When substitutional hydrogen on an oxygen site, H_O, in amorphous indium tin zinc oxide (In:Sn:Zn = 4:1:1) (mean over sites) is calculated with DD-PBE0 (remark: a learned potential made the glass; not checked against measurements; some of its traps are shallow in r2SCAN, and may ionise in a larger cell; leaves out sites that trap nothing; at some sites another trap is over 1 eV lower), the transition level below conduction band (+1/-1) is -0.81 eV and the transition level below conduction band (+1/-1, after any downhill hop at each charge) is -1.07 eV.

We ran DD-PBE0 on V_O defect in amorphous In-Ga-Zn oxide, In/Ga/Zn = 10/1/1 (177-atom sample no. 1) (remark: a learned potential made the glass; not checked against measurements) and found that its transition level below conduction band (+2/0, between each charge's most stable site) is -0.41 eV.